We ran DFT-PBE on the (112̄0) face of rhombohedral NaYbS₂ (space group R3̄m, #166) (t_film = 7.8 Å) (remark: 4f levels left out) and found that its CBM depth below vacuum is 2.50 eV.
We ran DFT (r2SCAN) on the (100) surface of ZrO2 (space group Pca21) (7.9 Å film) and found that its CBM depth below vacuum is 3.57 eV. Experiment gives ZrO2 (phase not stated) an electron affinity of 2.07 eV.
We ran hybrid DFT (HSE06) on the (11-20) surface of K2CdZnBi2 (space group P-6m2) (4.8 Å film) and found that its CBM depth below vacuum is 2.42 eV.
We ran DFT (LDA) on the (010) face of monoclinic InGaAl₂N₄ (space group Cm, #8) (t_film = 6.5 Å) and found that its CBM depth below vacuum is 4.26 eV.
We ran DFT-PBE on the (0001) face of β-germanium nitride (space group P6₃/m, #176) (t_film = 6.2 Å) and found that its CBM depth below vacuum is 4.78 eV.
When the (010) face of monoclinic AgGaSSe (space group Cc, #9) (t_film = 12.3 Å) is calculated with r²SCAN+rVV10, the CBM depth below vacuum is 4.27 eV.
We ran PBE+D3(BJ) on the (001) face of tetragonal ordered Sn₀.₅Ge₀.₅O₂ (space group P4̄2₁m, #113) (t_film = 12.2 Å) and found that its CBM depth below vacuum is 5.75 eV.
When the (001) face of tetragonal thorium germanate (ThGeO₄) (space group I4₁/a, #88) (t_film = 8.6 Å) is calculated with DFT-PBEsol, the CBM depth below vacuum is 3.02 eV.